Calculated properties

crystal; symmetry; method; result
K2Sn3Cl8; C2/m; r2SCAN+rVV10; "average net Bader charge per K atom 0.88 e; average net Bader charge per Sn atom 1.32 e; average net Bader charge per Cl atom -0.71 e"
SrAu2Zn; R-3m; DFT-r2SCAN; "average net Bader charge per Sr atom 1.45 e; average net Bader charge per Au atom -0.92 e; average net Bader charge per Zn atom 0.38 e"
ScAlTe3; Ama2; r2SCAN+rVV10; "average net Bader charge per Sc atom 1.70 e; average net Bader charge per Al atom 1.98 e; average net Bader charge per Te atom -1.23 e"
LiAuCl4; C2/c; DFT-r2SCAN; "average net Bader charge per Li atom 0.91 e; average net Bader charge per Au atom 0.86 e; average net Bader charge per Cl atom -0.44 e"
HfMoFe; Imma; DFT-r2SCAN; "average net Bader charge per Hf atom 1.32 e; average net Bader charge per Mo atom -0.74 e; average net Bader charge per Fe atom -0.58 e"
NbRhSe4; Pmn21; r2SCAN+rVV10; "average net Bader charge per Rh atom 0.19 e; average net Bader charge per Nb atom 1.71 e; average net Bader charge per Se atom -0.48 e"
LaScTiIr2; I-4m2; DFT-r2SCAN; "average net Bader charge per La atom 1.51 e; average net Bader charge per Sc atom 1.46 e; average net Bader charge per Ti atom 1.29 e; average net Bader charge per Ir atom -2.13 e"
ordered Pd3In0.75Ga0.25; P4/mmm; DFT-r2SCAN; "average net Bader charge per Pd atom -0.27 e; average net Bader charge per In atom 0.85 e; average net Bader charge per Ga atom 0.69 e"
SrHAsO4; P2/c; DFT-r2SCAN; "average net Bader charge per Sr atom 1.70 e; average net Bader charge per H atom 0.63 e; average net Bader charge per As atom 2.81 e; average net Bader charge per O atom -1.28 e"
Er9Fe10Ge10; Immm; DFT-r2SCAN; "average net Bader charge per Er atom 1.48 e; average net Bader charge per Fe atom -0.07 e; average net Bader charge per Ge atom -1.27 e"
FeAuZn6; P4/mmm; DFT-r2SCAN; "average net Bader charge per Fe atom 0.12 e; average net Bader charge per Au atom -0.88 e; average net Bader charge per Zn atom 0.13 e"
Hf3V4Fe2; P-1; DFT-r2SCAN; "average net Bader charge per Hf atom 1.11 e; average net Bader charge per V atom -0.11 e; average net Bader charge per Fe atom -1.44 e"
C14H16F2O2; P-1; r2SCAN+rVV10; "average net Bader charge per C atom 0.16 e; average net Bader charge per H atom 0.09 e; average net Bader charge per O atom -1.15 e; average net Bader charge per F atom -0.68 e"
IrCuZn; P3m1; DFT-r2SCAN; "average net Bader charge per Ir atom -0.43 e; average net Bader charge per Cu atom 0.09 e; average net Bader charge per Zn atom 0.34 e"
Ba4Sr8Ca; R-3m; DFT-r2SCAN; "average net Bader charge per Ba atom 0.36 e; average net Bader charge per Sr atom -0.01 e; average net Bader charge per Ca atom -1.33 e"
Y2Ni3PtSi4; P-4m2; DFT-r2SCAN; "average net Bader charge per Y atom 1.74 e; average net Bader charge per Ni atom -0.79 e; average net Bader charge per Pt atom -1.75 e; average net Bader charge per Si atom 0.16 e"